Calculated properties

1. diphosphorus trisulfide (P2S3) [Pmn2_1], arsenic incorporated on the phosphorus sublattice (AsP), on 1 of 16 sublattice sites: SCAN+rVV10 (remark: doubtful: it includes the strain energy of another functional's geometry) energy of substitution 0.1 eV
2. TiV7 [R-3m], molybdenum incorporated on the titanium sublattice (Mo_Ti), on 1 of 4 sublattice sites: PET-OMAD-S (machine-learned potential) energy of substitution -0.7 eV
3. B3 zinc oxide, nickel incorporated on the zinc sublattice (NiZn), on 1 of 27 sublattice sites: SOGGA (remark: doubtful: it includes the strain energy of another functional's geometry) energy of substitution 2.4 eV
4. NbMo3Fe8 [P3m1], nickel incorporated on the iron sublattice (NiFe) (site 4 of 4), on 1 of 24 sublattice sites: optPBE-vdW (remark: doubtful: it includes the strain energy of another functional's geometry) energy of substitution 0.2 eV
5. calcium thioaluminate (CaAl2S4) [I422], potassium incorporated on the calcium sublattice (KCa), on 1 of 4 sublattice sites: optPBE-vdW energy of substitution 2.9 eV
6. Cu2HgSnSSe3 [Cm], bismuth incorporated on the selenium sublattice (BiSe) (site 1 of 2), on 1 of 12 sublattice sites: HSE06 hybrid DFT (remark: doubtful: it includes the strain energy of another functional's geometry) energy of substitution 1.7 eV
7. Sc3NiAu2 [P4/mmm], platinum incorporated on the gold sublattice (PtAu), on 1 of 8 sublattice sites: BEEF-vdW (remark: doubtful: it includes the strain energy of another functional's geometry) energy of substitution -0.9 eV
8. Mo2C [P-31m], Cu substituting for Mo, 1 in 18: r2SCAN+D3(BJ)-ATM (remark: doubtful) energy of substitution 1.4 eV
9. Pt3Al [I4/mcm], Pb substituting for Pt (site 1 of 2), 1 in 24: PET-OMat-S (machine-learned potential) energy of substitution 1.6 eV
10. In6AlP5Sb2 [P1], germanium incorporated on the antimony sublattice (GeSb) (site 1 of 2), on 1 of 4 sublattice sites: DFT (PBEsol) (remark: doubtful) energy of substitution 0.4 eV
11. 2H-tungsten ditelluride, aluminum incorporated on the tungsten sublattice (AlW), on 1 of 8 sublattice sites: rVV10 (remark: doubtful) energy of substitution 1.4 eV
12. Ni3Al2 [Fdd2], cobalt incorporated on the nickel sublattice (CoNi) (site 1 of 2), on 1 of 18 sublattice sites: r2SCAN+rVV10 energy of substitution 0.8 eV